DFT results

At the LDA level, Fe₃CoPt₃Ni (space group P2/m, No. 10) (remark: doubtful: it includes the strain energy of another functional's geometry) shows a formation energy of -0.1 eV/atom.
According to PBE+D3(BJ), beta-GaS (space group P63/mmc) (+1.6% biaxial strain in the (0001) plane, other dimensions held) has an energy relative to the unstrained cell of 4.133 meV/atom and a mean in-plane stress, positive in tension of 2.108 GPa.